Calculated properties

crystal & case & functional & remark & attacked-As Bader charge [e] & net atomic charge of the leaving As from Bader analysis [e] & Bader charge of the molecule-derived F [e] & Bader charge q(H) of the transferred atom [e] \\
\hline
As2Se3 in non-crystalline form & reaction As-As + HF → As-F + H-As of one molecule with one As-As bond, at one 2.51 Å bond picked as typical, with the attacked As bonded to 2 Se and 1 As, and the leaving As to 2 Se and 1 As at angles of 94° and 101° to the bond, at the transition state & r²SCAN+rVV10 & a learned potential made the glass; the highest of 3 saddles; a higher saddle may lie on the way & 0.62 & 0.74 & -0.74 & -0.17 \\